DFT results

UOS(100) surface (P4/nmm) (9.4 Å thin film) was studied in TASK (remark: doubtful), where its work function Φ equals 4.20 eV.

Sn₆MgBa₂(101̄0) surface (P3̄m1) (18.0 Å thin film) was studied in HISS, where its work function Φ equals 2.89 eV.

Within PBEsol, a (110)-oriented film of GaIrRuCr (roughly 10 Å in thickness, outermost Cr sites occupied by Mn) is found to have a work function Φ of 4.78 eV.

Within PBEsol, InTi₈(100) surface (I4/mmm) (13.3 Å thin film) is found to have a work function Φ of 3.37 eV.

A (110)-oriented film of InNiPdY (roughly 9 Å in thickness, outermost In sites occupied by Pb) was studied in PBEsol, where its work function Φ equals 3.44 eV.

A (110)-oriented film of YSi₂ (with a thickness of about 8 Å) was studied in r2SCAN, where its work function Φ equals 3.84 eV.

Within LDA, CuTiSb(001) surface (I4/mmm) (20.1 Å thin film) is found to have a work function Φ of 3.93 eV.

Within r2SCAN, Ga₂Cu₃Pd₄(101̄0) surface (P3̄m1) (10.9 Å thin film) is found to have a work function Φ of 4.58 eV.

NiCo₃Mn₄(110) surface (P4/mmm) (8.0 Å thin film) was studied in HSE06, where its work function Φ equals 4.07 eV.

Within PBEsol, the (010) surface of SrMg5In6 (Cmmm) (14.2 Å film) is found to have a work function Φ of 3.83 eV.

Within r2SCAN, NiPtCo₄Fe₄(010) surface (Amm2) (7.2 Å thin film) is found to have a work function Φ of 4.57 eV.

Within r2SCAN, NiPtY(101̄0) surface (P6̄2m) (11.7 Å thin film) is found to have a work function Φ of 3.33 eV.

The (010) surface of Ag2Cr2SiS6 (C2/m) (5.1 Å film) was studied in WC (remark: not the ground state), where its work function Φ equals 4.77 eV.

AlCuNiNb(110) surface (F4̄3m) (6.3 Å thin film) was studied in HSE06, where its work function Φ equals 4.60 eV.

Within PBEsol, AgNiF₂(112̄0) surface (R3̄m) (4.4 Å thin film) is found to have a work function Φ of 4.22 eV.

Mo₂Nb(001) surface (I4/mmm) (4.8 Å thin film) was studied in r2SCAN+SOC, where its work function Φ equals 3.60 eV.

Within HSE06, ZnNiRhTa(100) surface (I4̄m2) (5.8 Å thin film) is found to have a work function Φ of 4.44 eV.

Ni₄LaSi₂(101) surface (I4/mcm) (12.8 Å thin film) was studied in HSEsol, where its work function Φ equals 3.54 eV.

Within BEEF-vdW, the (11-20) surface of Zr3MoAl2N2 (P3m1) (7.9 Å film) is found to have a work function Φ of 3.48 eV.

Within HSE06, a (001) film of TiGe (about 9 Å thick, with Si for the outermost Ti) is found to have a work function Φ of 4.71 eV.

The (101) surface of CaFe2Si2 (I4/mmm) (10.8 Å film) was studied in r2SCAN, where its work function Φ equals 4.55 eV.

RhNb(100) surface (Pmma) (6.8 Å thin film) was studied in r2SCAN, where its work function Φ equals 4.55 eV.

Within r2SCAN, the (0001) surface of CoNi (R-3m) (8.0 Å film) is found to have a work function Φ of 4.78 eV.

AuIrTi(100) surface (C2/m) (4.4 Å thin film) was studied in optB88-vdW, where its work function Φ equals 4.80 eV.

Within PBEsol, Mn₂TaTi₃(110) surface (P4/mmm) (8.4 Å thin film) is found to have a work function Φ of 4.55 eV.

Within HSE06, TaHfN(100) surface (P4/nmm) (6.5 Å thin film) is found to have a work function Φ of 3.23 eV.

Within HSE06, a (010) film of CoPt3Ni3 (about 7 Å thick (on the ordered crystal's own axes)) is found to have a work function Φ of 4.87 eV.

Within r2SCAN+D3(BJ)-ATM, the (110) surface of NbRhAl2 (P4/mmm) (10.4 Å film) is found to have a work function Φ of 4.44 eV.

Within WC, a (110)-oriented film of IrW (parent-cubic {100} orientation, thickness of about 8 Å, with replacement of the outermost iridium by platinum) is found to have a work function Φ of 4.83 eV.

Within r2SCAN+rVV10, the (110) surface of HfTiMnRh (P4mm) (10.9 Å film) (remark: doubtful) is found to have a work function Φ of 4.31 eV.

Within HSE06, the (100) surface of FeRhCu2 (I-4m2) (7.3 Å film) is found to have a work function Φ of 4.32 eV.

The (100) surface of LaAu2GaSi (P4/nmm) (6.5 Å film) was studied in HISS (remark: doubtful), where its work function Φ equals 3.95 eV.